Computed values

Calculations on AlCrGaInO6 (R3, #146) (spins up-up-down) with HISS yield a net magnetization of 0.10 μ_B/atom.